Calculated properties

* CHfSeZr [P-6m2]: PET-OMAD-S (machine-learned potential) shear modulus (VRH average) 106.1 GPa, isotropic Young's modulus in the Voigt–Reuss–Hill (VRH) scheme 259.4 GPa, elastic constant C11 267.8 GPa, elastic constant C12 83.95 GPa, elastic constant C13 99.97 GPa, elastic constant C33 300.8 GPa
* Hg4TeSe3 [P-43m]: PBEsol shear modulus (VRH average) 13.79 GPa, isotropic Young's modulus in the Voigt–Reuss–Hill (VRH) scheme 37.79 GPa, ω_max(Γ) of the simulation cell 161.8 cm-1, mixing enthalpy with respect to F-43m HgTe and F-43m HgSe 8.362 meV/atom, ν_VRH 0.370, longitudinal wave velocity of the polycrystalline aggregate 2.892 km/s
* GaHf2In [P4/mmm]: PET-OMat-S (machine-learned potential) shear modulus (VRH average) 50.09 GPa, isotropic Young's modulus in the Voigt–Reuss–Hill (VRH) scheme 129.1 GPa, elastic constant C11 173.4 GPa, elastic constant C12 71.01 GPa, elastic constant C13 65.27 GPa, elastic constant C33 168.3 GPa
* Br4HfI2Rb2 [C2/m]: r2SCAN shear modulus (VRH average) 3.42 GPa, isotropic Young's modulus in the Voigt–Reuss–Hill (VRH) scheme 9.24 GPa, ν_VRH 0.351, longitudinal wave velocity of the polycrystalline aggregate 1.829 km/s, vt (polycrystal) 0.875 km/s
* TaV2MoP4 [Pmm2]: PET-OMat-S (machine-learned potential) shear modulus (VRH average) 118.8 GPa, isotropic Young's modulus in the Voigt–Reuss–Hill (VRH) scheme 292.6 GPa, ν_VRH 0.231, longitudinal wave velocity of the polycrystalline aggregate 6.820 km/s, vt (polycrystal) 4.034 km/s, Debye temperature from elastic constants 548.3 K
* Ag2CdS2Se2Si [Fmm2]: PET-OMAD-S (machine-learned potential) shear modulus (VRH average) 14.94 GPa, isotropic Young's modulus in the Voigt–Reuss–Hill (VRH) scheme 41.40 GPa, ν_VRH 0.386, longitudinal wave velocity of the polycrystalline aggregate 3.942 km/s, vt (polycrystal) 1.699 km/s, Debye temperature from elastic constants 200.4 K
* SiSn9 [I-4]: MACE-MPA-0 (machine-learned potential) shear modulus (VRH average) 11.85 GPa, isotropic Young's modulus in the Voigt–Reuss–Hill (VRH) scheme 32.17 GPa, elastic constant C11 51.63 GPa, elastic constant C12 29.77 GPa, elastic constant C13 31.58 GPa, elastic constant C33 50.01 GPa
* InSe3Y [R3m]: MACE-MPA-0+D3(BJ) (machine-learned potential) shear modulus (VRH average) 17.01 GPa, isotropic Young's modulus in the Voigt–Reuss–Hill (VRH) scheme 44.10 GPa, elastic constant C11 64.87 GPa, elastic constant C12 26.13 GPa, elastic constant C13 17.77 GPa, elastic constant C33 71.76 GPa
* CaCd3F8 [Pm-3m]: PBEsol shear modulus (VRH average) 33.70 GPa, isotropic Young's modulus in the Voigt–Reuss–Hill (VRH) scheme 91.21 GPa, ω_max(Γ) of the simulation cell 393.9 cm-1, mixing enthalpy with respect to Fm-3m CaF2 and Fm-3m CdF2 1.606 meV/atom, ν_VRH 0.353, longitudinal wave velocity of the polycrystalline aggregate 5.167 km/s
* CuMgSc2 [P4/mmm]: PBEsol shear modulus (VRH average) 31.60 GPa, isotropic Young's modulus in the Voigt–Reuss–Hill (VRH) scheme 81.25 GPa, elastic constant C11 107.1 GPa, elastic constant C12 39.75 GPa, elastic constant C13 53.27 GPa, elastic constant C33 69.48 GPa
* VRuPt2 [P4/mmm]: PET-OMat-S (machine-learned potential) shear modulus (VRH average) 148.0 GPa, isotropic Young's modulus in the Voigt–Reuss–Hill (VRH) scheme 371.4 GPa, elastic constant C11 394.8 GPa, elastic constant C12 202.9 GPa, elastic constant C13 165.1 GPa, elastic constant C33 413.8 GPa
* O4PtS [I-4]: PBEsol shear modulus (VRH average) 45.02 GPa, isotropic Young's modulus in the Voigt–Reuss–Hill (VRH) scheme 109.4 GPa, elastic constant C11 267.8 GPa, elastic constant C12 -50.75 GPa, elastic constant C13 35.87 GPa
* Pb4SnTe5 [Immm]: PET-OMat-S (machine-learned potential) shear modulus (VRH average) 18.15 GPa, isotropic Young's modulus in the Voigt–Reuss–Hill (VRH) scheme 46.79 GPa, ν_VRH 0.289, longitudinal wave velocity of the polycrystalline aggregate 2.852 km/s, vt (polycrystal) 1.553 km/s, Debye temperature from elastic constants 157.7 K
* As3GaIn4P2 [Imm2]: PET-MAD-S 1.6 (machine-learned potential) shear modulus (VRH average) 30.07 GPa, isotropic Young's modulus in the Voigt–Reuss–Hill (VRH) scheme 77.43 GPa, ν_VRH 0.287, empirically predicted hardness HV 4.541 GPa, longitudinal wave velocity of the polycrystalline aggregate 4.411 km/s, vt (polycrystal) 2.410 km/s
* Y3Cu2Al [P4/mmm]: SevenNet-l3i5 (machine-learned potential) shear modulus (VRH average) 22.82 GPa, isotropic Young's modulus in the Voigt–Reuss–Hill (VRH) scheme 61.73 GPa, elastic constant C11 97.48 GPa, elastic constant C12 55.07 GPa, elastic constant C13 57.70 GPa, elastic constant C33 92.07 GPa
* Mo2NiRu [Cmmm]: MACE-MPA-0 (machine-learned potential) shear modulus (VRH average) 92.40 GPa, isotropic Young's modulus in the Voigt–Reuss–Hill (VRH) scheme 246.9 GPa, ν_VRH 0.336, longitudinal wave velocity of the polycrystalline aggregate 5.998 km/s, vt (polycrystal) 2.981 km/s, Debye temperature from elastic constants 412.8 K